Calculated properties

Q: What does r2SCAN give for NiHfO3 [R-3]?
A: The net spin moment is 0.4 μB/atom.

Q: What does PBEsol give for the (010) surface of NbPt₂ [Immm] (9.9 Å thick layer)?
A: The computed VBM–CBM gap is 0.0 eV.

Task: estimate the PBEsol result for ordered Mg₀.₅Cd₀.₅Te [P3m1].
Answer: computed VBM–CBM gap 1.3 eV

Task: estimate the PBE result for Rb [P1].
Answer: DOS within ~0.4 eV of E_F 0.900 states/eV per atom